Computed values

[optB88-vdW] Ga2TeSe (Pm): mixing enthalpy with respect to R3m GaSe and R3m GaTe = 12.66 meV atom⁻¹